Simulation summary

| crystal | space group | system | method | distance from the O atom to its nearest neighbour, Al (charge 0) [Å] | distance from the O atom to its nearest neighbour, Al (charge -2) [Å] |
|---|---|---|---|---|---|
| zincblende AlAs | F-43m | O interstitial defect | r²SCAN | 1.71 | 1.97 |